DFT results

At the r²SCAN on r²SCAN+rVV10 geometries level, a surface O atom (bonded to 2 Hf, and to Ga of the adsorbate; 0.3 Å below the adsorbate-free surface's top heavy atom) beside intact adsorbed GaMe3 on bare (001) surface of monoclinic HfO2 (surface concentration Γ = 0.95 nm⁻²) (remark: the surface is metastable, as it has a lower form) shows a Bader effective charge of oxygen in the ground state of -1.32 e and a Bader charge of O with the core hole (hole charge included) of -0.80 e.
According to r²SCAN on r²SCAN+rVV10 geometries, an O atom (in O2; bonded to O, and to C of the surface) of reacted O2 (turned into CH3O2 (with CH3 from the slab, on Si)) on amorphous SiO2 terminated with 2.1 OSiMe3 and 2.1 OH per nm² (surface concentration Γ = 0.69 nm⁻²) (remark: one small patch, and a learned potential made the glass; the surface is metastable, as it has a lower form; other products may be lower) has a Bader effective charge of oxygen in the ground state of -0.62 e.
At the DFT-r2SCAN level, substitutional sulfur on the oxygen site paired with substitutional magnesium on the gallium site (S_O–Mg_Ga) in monoclinic Ga2O3 (q = +1, sites: Ga (6 O at 1.94–2.07 Å) and O (3 Ga at 1.84–1.94 Å)) shows a Bader charge of one O atom 2.9 Å from the defect center of -1.17 e, an average Bader charge of 2 O atoms 3.1 Å from the defect center of -1.29 e, a Bader charge of one O atom 3.3 Å from the defect center of -1.35 e, a Bader charge of one Ga atom 3.6 Å from the defect center of 1.90 e, a Bader charge of one Ga atom 3.8 Å from the defect center of 2.00 e and a Bader charge of one O atom 3.9 Å from the defect center of -1.30 e.